Computed values

Q: What does r2SCAN+rVV10 give for tetragonal SrNdAlO4 (strontium neodymium aluminum oxide) (No. 107)?
A: The DOS effective mass of electrons mde is 0.55 m0, the density of states effective mass of holes mdh is 3.38 m0, the closest approach in energy of the next band to the lowest conduction band in the vicinity of the CBM is 1.74 eV, the smallest principal value of the conduction-band effective mass tensor is 0.49 m0, the maximum directional electron effective mass is 0.73 m0 and the energy separation between the CBM and the opposite-spin conduction band edge is 0.00 eV.

Q: What does r²SCAN give for the (100) surface of SrSc2Pt3 (Pnma)?
A: The surface energy is 1.04 J/m2.